tetragonal ZnAlAg<sub>2</sub>Pd<sub>4</sub> in P4/mmm was studied in DFT (PBEsol) (remark: without LO-TO splitting), where its highest zone-center phonon frequency equals 301 cm⁻¹.
orthorhombic TaW<sub>3</sub>Si<sub>8</sub> in Cmmm was studied in MACE-MPA-0 (machine-learned potential) (remark: without LO-TO splitting), where its highest zone-center phonon frequency equals 406 cm⁻¹.
Within HSE12s, GaCu2Ag in P4/mmm (remark: without LO-TO splitting) is found to have a highest zone-center phonon frequency of 193 cm⁻¹.
C10H4Br2N4S4 in P21/c (at 3 GPa) was studied in r²SCAN+D3(BJ) (remark: without LO-TO splitting), where its highest zone-center phonon frequency equals 3265 cm⁻¹.